First-principles data

compound, space group, theory, computed electronic band gap [eV]
Cu8Mg4Ge4PTe15, Cm, HSEsol, 0.00
Zn2SiTe4, I-4, r2SCAN+rVV10, 1.23
ThUCu4Si4, P4/mmm, r2SCAN, 0.00
Pb23CdO24, Amm2, HSE06+D3, 1.83
Li3NbO4, I-43m, HSE06, 5.51
Fe7Ga, Im-3m, r2SCAN, 0.00
LaCu3, Pnma, r2SCAN, 0.00
SrAl(HAsO4)(AsO4)·2H2O, P21, r2SCAN+rVV10, 4.57